Calculated properties

With DFT-r2SCAN, we obtain for an O atom (bonded to 2 In and 1 Zn; to 2 In and 2 Zn without the defect; 2.39 Å from the defect) at an O vacancy holding one H (charge -1; as H on metal; the missing O was bonded to 2 In and 1 Zn; nearest metals In at 1.6 Å, In at 1.8 Å, Zn at 2.2 Å, Zn at 2.6 Å and In at 3.4 Å) in reduced-density amorphous InGaZnO$_{4}$ (ρ = 5.24 g cm⁻³) (remark: such values missed their lab check; a learned potential made the glass; metals trap two of the electrons, and in HSE06 such forms are almost never as stable as charge +1) a ¹⁷O QCC (C_Q) of 3.57 MHz and an asymmetry parameter of the nuclear quadrupole interaction of 0.43.